At the r2SCAN+U ΔSCF, scaled to measurement level, Rb6BaCa4Zr3O14 [C2] (site: Ca2) shows a position of the lowest-energy 4f-5d absorption band of trivalent cerium of 1.97 eV.
According to r2SCAN+U ΔSCF, scaled to measurement, GdYSiO5 [P21/c] has a position of the lowest-energy 4f-5d absorption band of trivalent cerium of 3.47 eV and a Ce³⁺ 5d–4f emission energy of 2.76 eV.
According to r2SCAN+U ΔSCF, scaled to measurement, LaMgSiO4F [C2/c] has a position of the lowest-energy 4f-5d absorption band of trivalent cerium of 4.13 eV and a Ce³⁺ 5d–4f emission energy of 3.76 eV.
At the r2SCAN+U ΔSCF, scaled to measurement level, Gd3LuMgSi3O13 [P63] shows a position of the lowest-energy 4f-5d absorption band of trivalent cerium of 3.68 eV and a Ce³⁺ 5d–4f emission energy of 3.30 eV.